{"compound": "ordered In₀.₇₅Ga₀.₂₅Te", "system": "atomically thin sheet", "method": "PBE", "ionization energy [eV]": 5.41}
{"compound": "ordered GeS₀.₅Se₀.₅", "system": "atomically thin sheet, in-plane strain: +1.5%, biaxial", "method": "PBE", "ionization energy [eV]": 4.89}